## α-CdSO4 in Pmn21
r²SCANh results
calculated minimum vertical band gap: 5.261 eV

## epsilon-Au3In, -2% uniaxial strain along [001]
r²SCAN results
D(E) averaged from about 0.2 eV below to about 0.2 eV above EF: 0.306 states/eV per atom

## ordered Sr0.75Ca0.25S in Pm-3m, cubic
SevenNet-l3i5+D3(BJ) (machine-learned potential) results
mean atomic volume: 25.9 Å^3/atom

## Br4CaCl2Li2Mg in P1, triclinic, +1% uniaxial strain along [010]
GGA-PBEsol results
lowest zone-center optical phonon frequency (negative if imaginary): 54.46 cm^-1
direction-averaged optical dielectric constant: 3.330
directionally averaged long-wavelength refractive index: 1.825

## Ge3Pb2 in R3m, rhombohedral
PET-OMAD-S (machine-learned potential) results
remark: metallic, and in good metals electrons carry most of the heat; the lattice part leaves out scattering by electrons, so may be too high
lowest zone-center optical phonon frequency (negative if imaginary): 14.23 cm^-1
average lattice thermal conductivity at 300 K: 4.350 W m⁻¹ K⁻¹
phonon thermal conductivity perpendicular to the c-axis at 300 K: 5.087 W m⁻¹ K⁻¹
mean phonon thermal conductivity κph at 300 K, excluding phonon-isotope scattering: 4.407 W m⁻¹ K⁻¹

## C4CuGaN2P2 in Cmm2, orthorhombic
GGA-PBEsol results
remark: doubtful: the cell and its end members may not have kept one structure
ΔE_mix vs. P-43m CuGaC4N4 and P-43m CuGaC4P4: -37.07 meV per atom

## AlGa2In2P5 in Imm2, orthorhombic
r²SCAN results
calculated minimum vertical band gap: 1.607 eV

## BP in P-6m2, -2% uniaxial strain along [1-100]
GW (G₀W₀@HSE06) results
calculated band-gap energy: 1.23 eV
experimental value: unstrained BP (phase not stated): band gap = 2.1 eV (indirect, approximate)

## Mg3Pd2Pt in P4/mmm, tetragonal
GGA-PBEsol results
(ρλ)_c: 9.420 10⁻¹⁶ Ω m²
Poisson's ratio (Voigt–Reuss–Hill average): 0.306
vL (polycrystal): 4.614 km/s
transverse sound velocity vt of the polycrystalline aggregate: 2.438 km/s
elastic-constant Debye temperature TD: 325.9 K

## AlAu4Mg3 in P4/mmm, tetragonal
GGA-PBEsol results
bulk elastic modulus: 102 GPa

## AlN3Sc2 in I4/mmm, tetragonal, at 4.5 GPa
GGA-PBEsol results
lowest zone-center optical phonon frequency (negative if imaginary): 172.0 cm^-1

## CaO2 in Pna21, orthorhombic, -3% biaxial strain in the (001) plane
r²SCAN results
lowest zone-center optical phonon frequency (negative if imaginary): 135.2 cm^-1
direction-averaged optical dielectric constant: 3.256
directionally averaged long-wavelength refractive index: 1.804
experimental value: unstrained CaO2 (tetragonal, I4/mmm): refractive index = 1.895 (at 589 nm)

## L11 CuPt
GGA-PBEsol results
phonon resistivity ρph perpendicular to c at T = 300 K: 2.739 μΩ-cm
c-axis electron-phonon resistivity at 300 K: 4.760 μΩ-cm
dimensionless electron–phonon coupling λel-ph: 0.146
electronic mean free path at T = 300 K: 28.15 nm

## CoInSi in P21/m, monoclinic
r²SCAN results
cell length a: 4.626 angstrom
b: 3.952 angstrom
c-axis length: 5.288 angstrom
D_calc: 7.273 g cm⁻³
mean nearest-neighbor separation: 2.395 angstrom
∠(a, c) of the conventional cell: 107.6 degrees

## InLaSi in P63/mmc, hexagonal
PET-OMat-S (machine-learned potential) results
formation energy from the elements: -0.48 eV/atom

## W3VSe4Te4 in Pmm2
HSE results
remark: doubtful: it includes the strain energy of another functional's geometry
formation energy from the elements: -0.40 eV/atom

## BiBr6KMg in P312, trigonal
PET-OMat-S (machine-learned potential) results
bulk elastic modulus: 12 GPa

## BeIn2SiN4 in I-42m
r²SCAN results
D_calc: 5.732 g cm⁻³
mean nearest-neighbor separation: 1.878 angstrom
cell length a: 4.493 angstrom
c-axis length: 9.263 angstrom
average distance from the In site to its 4 nearest neighbors: 2.128 angstrom

## ordered Al0.25In0.75S in Pm-3m, cubic
HSE results
calculated band-gap energy: 0.00 eV

## 2H-AlCuO2 in P63/mmc, hexagonal, -1.2% biaxial strain in the (11-20) plane
WC results
strain energy per atom: 4.497 meV per atom
average in-plane stress (tensile positive): -6.103 GPa

## GaAl5P5Sb in P3m1
r²SCAN results
formation energy from the elements: -0.59 eV/atom

## MgFeNi2C in P4/mmm, -1.5% uniaxial strain along [100]
r²SCAN results
remark: doubtful
strain energy per atom: 2.062 meV per atom
axial stress under uniaxial loading (tensile positive): -4.151 GPa

## Hf3Ti3In2 in C222
vdW-DF3-opt1 results
mean atomic volume: 19.4 Å^3/atom

## AgIn2LiS4 in I-4, tetragonal
GGA-PBEsol results
remark: doubtful
direction-averaged optical dielectric constant: 6.358
directionally averaged long-wavelength refractive index: 2.522